Computed values

Task: estimate the GGA-PBE result for rutile tin(IV) oxide ((110) biaxial strain, ε = +2.4%).
Answer: strain normal to the (110) plane -0.820 %

Task: estimate the GGA-PBEsol result for WZrTe8 (No. 89) ((110) biaxial strain, ε = -2%).
Answer: strain normal to the (110) plane 1.090 %

Q: What does r²SCAN give for LaRu2P2 (I4/mmm) (+1.2% biaxial strain in the (110) plane)?
A: The strain normal to the (110) plane is -0.475 %.

Task: estimate the GGA-PBE result for Sn2Mn5ScC2 (No. 139) ((110) biaxial strain, ε = +0.75%).
Answer: strain normal to the (110) plane -0.916 %

Task: estimate the LDA result for fluorite-type nickel disilicide ((110) biaxial strain, ε = -1.6%) (remark: doubtful).
Answer: strain normal to the (110) plane 1.665 %

Q: What does r²SCAN give for AlB3N4 (No. 115) ((110) biaxial strain, ε = +3%)?
A: The strain normal to the (110) plane is -1.990 %.

Task: estimate the LDA result for TaNaSO2 (No. 123) ((110) biaxial strain, ε = -1%).
Answer: strain normal to the (110) plane 0.683 %

Q: What does GGA-PBE give for SnRu2Sr3O9 (No. 123) ((110) biaxial strain, ε = +1%)?
A: The strain normal to the (110) plane is -0.736 %.

Q: What does GGA-PBEsol give for Zn4MgO5 (No. 119) ((110) biaxial strain, ε = +3%)?
A: The strain normal to the (110) plane is -4.791 %.

Q: What does r²SCAN give for MoW3O12 (No. 123) ((110) biaxial strain, ε = -2.4%)?
A: The strain normal to the (110) plane is 1.897 %.

Q: What does GGA-PBEsol give for Al3RhRu4Ti2 (No. 99) ((110) biaxial strain, ε = -0.75%)?
A: The strain normal to the (110) plane is 0.552 %.

Task: estimate the GGA-PBEsol result for bismuth oxyselenide (No. 139) ((110) biaxial strain, ε = +3.6%).
Answer: strain normal to the (110) plane -1.959 %

Task: estimate the GGA-PBEsol result for Fe2Co3Ni3 (P4mm) (+3% biaxial strain in the (110) plane).
Answer: strain normal to the (110) plane -1.769 %

Q: What does GGA-PBE give for Ti2PbBaO6 (No. 123) ((110) biaxial strain, ε = +1%)?
A: The strain normal to the (110) plane is -0.631 %.

Q: What does GGA-PBEsol give for Ti2CuZnSi4 (P-4m2) (+3.6% biaxial strain in the (110) plane)?
A: The strain normal to the (110) plane is -1.250 %.

Task: estimate the GGA-PBEsol result for NbTaN (No. 129) ((110) biaxial strain, ε = -1%).
Answer: strain normal to the (110) plane 0.713 %